First-principles data

We ran LAK on r2SCAN geometries on cubic SrTiO3 (Pm-3m) doped with Sn on 12.5% of the Ti sites (2.1×10²¹ cm⁻³) (neutral dopants in a periodic supercell, undoped r2SCAN lattice parameters, without SOC) (remark: not checked against measurements; forms that distort the whole host were lower) and found that its change in VBM energy due to doping, with the host atom cores as reference is -0.054 eV, its retained spectral weight at the valence band maximum (VBM) is 100 %, its Sn contribution to the valence band maximum is 0.0 %, its CBM energy of the doped crystal relative to the pristine CBM, after alignment at the host cores is 0.064 eV, its spectral weight retained by the conduction band edge is 61 % and its Sn-projected weight of the conduction-band edge is 0.0 %.

We ran LAK on r2SCAN geometries on Cl-substituted ZnTe (F-43m, 3.12% Cl occupancy on the Te site, 5.6×10²⁰ cm⁻³) (periodic dopant array, charge state q = 0, cell fixed to the undoped r2SCAN+rVV10 lattice, no SOC) (remark: not checked against measurements; its carriers are neither clearly free nor bound) and found that its change in VBM energy due to doping, with the host atom cores as reference is -0.072 eV, its retained spectral weight at the valence band maximum (VBM) is 95 % and its Cl contribution to the valence band maximum is 0.5 %.

We ran r2SCAN on β-Ga2O3 (C2/m) with Y on 1.67% of the Ga sites (6.3×10²⁰ cm⁻³) (periodic array of neutral dopants, site beside 6 O, at the undoped r2SCAN lattice, no spin-orbit coupling) (remark: not checked against measurements) and found that its change in VBM energy due to doping, with the host atom cores as reference is -0.006 eV, its retained spectral weight at the valence band maximum (VBM) is 98 %, its Y contribution to the valence band maximum is 0.1 %, its CBM energy of the doped crystal relative to the pristine CBM, after alignment at the host cores is 0.063 eV, its spectral weight retained by the conduction band edge is 97 % and its Y-projected weight of the conduction-band edge is 0.4 %.

When InAlP2 (P-4m2) with Ge on 12.5% of the In sites (1.4×10²¹ cm⁻³) (ordered alloy, periodic array of neutral dopants, at the undoped r2SCAN lattice, no spin-orbit coupling) is calculated with TASK on r2SCAN geometries (remark: not checked against measurements), the change in VBM energy due to doping, with the host atom cores as reference is -0.054 eV, the retained spectral weight at the valence band maximum (VBM) is 96 %, the Ge contribution to the valence band maximum is 0.6 %, the VBM exchange splitting ΔEex (minority − majority) is 0.031 eV, the CBM energy of the doped crystal relative to the pristine CBM, after alignment at the host cores is -0.119 eV and the spectral weight retained by the conduction band edge is 95 %.

We ran TASK on r2SCAN geometries on Sn-substituted AlP (F-43m, 3.12% Sn occupancy on the Al site, 7.6×10²⁰ cm⁻³) (neutral dopants in a periodic supercell, undoped r2SCAN lattice parameters, without SOC) (remark: not checked against measurements) and found that its change in VBM energy due to doping, with the host atom cores as reference is -0.038 eV, its retained spectral weight at the valence band maximum (VBM) is 99 %, its Sn contribution to the valence band maximum is 0.8 %, its CBM energy of the doped crystal relative to the pristine CBM, after alignment at the host cores is -0.084 eV, its spectral weight retained by the conduction band edge is 99 % and its Sn-projected weight of the conduction-band edge is 5.1 %.

When MgZnO2 (Pmc21) with W on 3.12% of the Mg sites (6.6×10²⁰ cm⁻³) (ordered alloy, periodic array of neutral dopants, at the undoped r2SCAN lattice, site symmetry m, no spin-orbit coupling) is calculated with LAK on r2SCAN geometries (remark: not checked against measurements; another form is close in energy, and other methods may prefer it), the change in VBM energy due to doping, with the host atom cores as reference is -0.015 eV, the retained spectral weight at the valence band maximum (VBM) is 92 %, the W contribution to the valence band maximum is 0.1 %, the VBM exchange splitting ΔEex (minority − majority) is 0.006 eV, the CBM energy of the doped crystal relative to the pristine CBM, after alignment at the host cores is 0.078 eV and the spectral weight retained by the conduction band edge is 69 %.